Within HSE03, Ni5SiAs (P4/mmm, no. 123) is found to have a lowest ω_opt(Γ) (< 0 if imaginary) of 141.5 cm-1. Within hybrid DFT (HSE06), AlCuLa (Imm2, no. 44) (remark: doubtful: it includes the strain energy of another functional's geometry) is found to have a ΔH_f of -0.40 eV per atom.